r2SCAN meta-GGA gives TiMo4Co [C2/m] a mean distance between the cobalt site and the 14 closest atoms of 2.860 Å.